Relaxed structures from a DFT study of the reaction MoCl5* → MoCl4* + Cl* on Si-terminated Mo3Si(110) precovered with 3.0 N(CH3)2 per nm²

They can include metastable forms and reference structures, such as a clean host or a free molecule. Learned potentials proposed many of the starting structures, and made any amorphous part.

A slab (C8H24Mo48N4Si24), relaxed in rev-vdW-DF2 with the first 32 atoms held:
108
Lattice="11.9807 0 0 -3.9936 11.2955 0 0 0 25" pbc="T T F"
Si 5.99 0 6
Si 9.984 1.412 6
Si 1.997 2.824 6
Si 5.99 4.236 6
Si -1.997 5.648 6
Si 1.997 7.06 6
Si 5.99 8.472 6
Si -1.997 9.884 6
Mo 0.499 0.706 6.865
Mo 3.494 0.706 6.865
Mo -0.499 3.53 6.865
Mo 8.486 3.53 6.865
Mo 4.493 6.354 6.865
Mo 7.488 6.354 6.865
Mo 0.499 9.178 6.865
Mo 3.494 9.178 6.865
Mo 7.987 0.706 7.729
Mo 5.99 2.118 7.729
Mo 3.994 3.53 7.729
Mo 1.997 4.942 7.729
Mo 0 6.354 7.729
Mo -1.997 7.766 7.729
Mo 7.987 9.178 7.729
Mo 5.99 10.589 7.729
Mo 1.498 2.118 8.594
Mo 10.483 2.118 8.594
Mo 6.489 4.942 8.594
Mo 9.485 4.942 8.594
Mo 2.496 7.766 8.594
Mo 5.491 7.766 8.594
Mo -1.498 10.589 8.594
Mo 1.498 10.589 8.594
Si 3.995 1.4 9.434
Si 7.988 2.825 9.437
Si 0.006 4.228 9.43
Si 4 5.658 9.43
Si 7.986 7.05 9.431
Si 0.006 8.484 9.448
Si 3.991 9.877 9.433
Si 7.976 11.289 9.476
Mo 9.447 0.637 10.342
Mo 6.545 0.799 10.308
Mo 5.447 3.434 10.327
Mo 2.569 3.616 10.304
Mo 1.436 6.29 10.337
Mo -1.436 6.447 10.286
Mo -2.538 9.123 10.336
Mo 6.533 9.229 10.342
Mo 2.01 0.718 11.128
Mo 9.987 3.52 11.119
Mo 7.984 4.92 11.138
Mo 5.968 6.33 11.137
Mo 2 9.174 11.128
Mo 0.003 2.109 11.173
Mo 3.988 7.738 11.153
Mo 0.006 10.593 11.168
Mo 0.425 4.831 12.015
Mo 8.406 7.657 11.993
Mo 4.454 10.452 12.011
Mo 4.463 2.045 12.115
Mo 7.607 2.243 12.15
Mo 3.53 5.016 12.119
Mo -0.434 7.883 12.15
Mo 7.523 10.645 12.172
Si -1.949 5.744 12.63
Si 6.083 0.08 12.653
Si 2.068 2.904 12.661
Si 5.945 4.161 12.701
Si 9.983 1.341 12.782
Si 1.965 7.037 12.76
Si -2.003 9.853 12.759
Si 6.026 8.457 12.858
N 0.803 7.529 14.149
H 1.403 1.139 14.246
N 8.864 1.917 14.158
H 9.553 3.918 14.242
N -3.077 10.375 14.171
H 1.36 9.57 14.286
N 5.692 7.957 14.527
H 0.36 5.489 14.579
H 7.258 6.547 14.601
H 8.53 8.343 14.637
H 4.312 11.22 14.621
H 3.962 9.14 14.672
C 1.177 0.312 14.928
C 9.181 3.138 14.916
C 0.998 8.761 14.932
H 5.66 5.893 15.029
C 8.441 0.891 15.125
C 0.421 6.463 15.09
C 6.315 6.791 15.113
H 3.717 7.424 15.081
C 8.579 9.318 15.141
C 4.435 8.274 15.16
H 8.272 3.51 15.419
H 0.035 9.072 15.373
H 0.283 0.576 15.518
H -0.57 6.679 15.526
H 2.031 0.178 15.62
H 7.48 1.177 15.584
H 7.6 9.514 15.608
H 9.954 2.932 15.682
H 1.721 8.596 15.752
H 9.204 0.77 15.918
H 1.169 6.383 15.902
H -2.622 9.266 15.925
H 6.524 6.957 16.188
H 4.573 8.501 16.235
